DFT results

crystal & space group & method & lattice constant a [Å] \\
\hline
Pd$_{15}$SiAl$_{16}$ & Fm$\bar{3}$m & r2SCAN meta-GGA & 12.22 \\